Computed values

Calculations on Sn13Si3 (P3m1) with MACE-MPA-0 (machine-learned potential) yield a softest optical mode frequency at q = 0 (negative if unstable) of 13.52 cm^-1.
With PBE, we obtain for CuAu-ordered InGaP2 (P-4m2) (+1% biaxial strain in the (001) plane) a softest optical mode frequency at q = 0 (negative if unstable) of 81.41 cm^-1.
Calculations on KPb2PCl2 (P-6m2, #187) (at 6 GPa) with PBEsol yield a softest optical mode frequency at q = 0 (negative if unstable) of 55.35 cm^-1.
Calculations on KLaTi2O6 (P4/mmm, #123) (+1.2% biaxial strain in the (001) plane) with PBEsol yield a softest optical mode frequency at q = 0 (negative if unstable) of -125.0 cm^-1, a one-third of the trace of the high-frequency dielectric tensor of 6.495 and a directionally averaged long-wavelength refractive index of 2.549.
Calculations on Li2VNbO6 (P4/m, #83) with PBEsol yield a softest optical mode frequency at q = 0 (negative if unstable) of -529.9 cm^-1.
With MACE-MPA-0 (machine-learned potential), we obtain for Ru7Co (Im-3m, #229) a softest optical mode frequency at q = 0 (negative if unstable) of -223.9 cm^-1.
With PET-MAD-S 1.6 (machine-learned potential), we obtain for TaNb2P3 (Immm, #71) a softest optical mode frequency at q = 0 (negative if unstable) of -125.5 cm^-1.
Calculations on YbSi (Cmcm, #63) (-0.8% uniaxial strain along [100]) with MACE-MPA-0 (machine-learned potential) yield a softest optical mode frequency at q = 0 (negative if unstable) of 71.63 cm^-1.